Computed values

With r²SCAN+rVV10, we obtain for bis(cyclopentadienyl)ruthenium adsorbed on Mo(110)-(2×1)-O (0.5 ML, threefold hollow sites) (A = 1.12 nm² per cell) (remark: not checked against measurements) a molecular adsorption energy (negative if bound) of -0.84 eV.

Calculations on methoxo(methyl)bis(methylcyclopentadienyl)hafnium adsorbed on a full inhibitor layer of ethanol (bound by EtOH + OH* → C2H5O* + H2O; 5.9 per nm²), less one molecule per cell, on a-HfO2 with a surface OH coverage of 6.7 per nm² (A = 1.19 nm² per cell) with HSE06-D3(BJ)//r²SCAN+rVV10 (remark: not checked against measurements; one patch of a glass that a learned potential made) yield a molecular adsorption energy (negative if bound) of -1.03 eV.